Cs2RbKCd4P4 (C2/m)
functional: MS-PBEl
remark: doubtful: it includes the strain energy of another functional's geometry
alloy formation enthalpy from the P-3m1 parent compounds CsKCd2P2 and CsRbCd2P2: 1.736 meV atom⁻¹